Calculations on monoclinic WTiSn₂Se₈ (C2/m) (+1% (001) biaxial strain) with r²SCAN (remark: doubtful: the average over energy may be far from the value at the Fermi level itself, and can even change the other way) yield a mean density of states in a window of roughly ±0.4 eV centred on E_F of 0.458 states/eV per atom. Calculations on orthorhombic Pt₃Al (Cmmm) with r²SCAN yield a mean density of states in a window of roughly ±0.2 eV centred on E_F of 0.417 states/eV per atom and an average Fermi velocity of 5.235 10⁵ m/s. With HSE, we obtain for β-CrPO4 (Cmcm) (spins ferromagnetic) a maximum local spin moment of 2.422 μB. As measured, CrPO4 (β, CrVO4 type, Cmcm) has an ordered moment of 2.5 μB (for Cr, neutron diffraction). With r²SCAN, we obtain for YZnSn2 (P4/nmm) (+3.6% uniaxial strain along [100]) a c of 9.784 Å, a density of 6.889 g/cm^3, an average nearest-neighbor distance of 2.961 Å, a smallest first-neighbour distance of zinc of 2.775 Å, a d_max from Zn to its first coordination shell of 3.322 Å and a mean transverse normal strain of -1.020 %.